Calculated properties

Calculations on VAsO5 (P-1) with GLLB-SC (remark: doubtful) yield an effective mass of electrons of 7.01 mₑ.
With LDA, we obtain for ScGe2SbSe5 (P3m1) an effective mass of electrons of 0.60 mₑ.
With PBE, we obtain for monoclinic GaInSc4N6 (#12) (biaxial ε∥ = -3%, (001) plane) (remark: doubtful) an effective mass of electrons of 0.53 mₑ.
With RPBE, we obtain for orthorhombic ordered Mg0.5Zn0.5Br2 (#65) an effective mass of electrons of 0.31 mₑ.
With SCAN, we obtain for orthorhombic Al6P5As (#21) an effective mass of electrons of 0.32 mₑ.
With optB88-vdW, we obtain for monoclinic HfSSe (#12) (strained +0.75% in shear between [010] and [001]) (remark: doubtful) an effective mass of electrons of 0.46 mₑ.
With PBEsol, we obtain for orthorhombic ordered Sn0.25Ge0.75O2 (#71) an effective mass of electrons of 0.21 mₑ.
Calculations on hexagonal MnKCO3F (#187) with r²SCAN (remark: not the ground state) yield an effective mass of electrons of 0.50 mₑ.
With AM05, we obtain for rhombohedral GaIn2ScO6 (#146) an effective mass of electrons of 0.27 mₑ.
Calculations on tetragonal HfO2 (#137) (-1.5% biaxial (001) strain at constant perpendicular cell length) with PBE yield an effective mass of electrons of 0.89 mₑ.
Calculations on monoclinic ordered W0.75Mo0.25SSe (#6) (under uniaxial strain of +1.5% in the [010] direction, other dimensions fixed) with PBE (remark: doubtful) yield an effective mass of electrons of 0.68 mₑ.
With LDA, we obtain for Cd2SnGeO6 (R3) an effective mass of electrons of 0.19 mₑ.
With PBE, we obtain for orthorhombic Zr2PbBaO6 (#38) (remark: doubtful: the result may have an error that comes from the set-up or the analysis) an effective mass of electrons of 0.62 mₑ.
Calculations on tetragonal ordered CdSe0.2Te0.8 (#82) (uniaxial strain ε = +1.5% along [110]) with LDA yield an effective mass of electrons of 0.04 mₑ.
Calculations on monoclinic ZrCl4 (#13) with r²SCAN (remark: doubtful) yield an effective mass of electrons of 3.22 mₑ.
Calculations on hexagonal ordered KCd0.5Zn0.5P (#187) with r²SCAN yield an effective mass of electrons of 0.11 mₑ.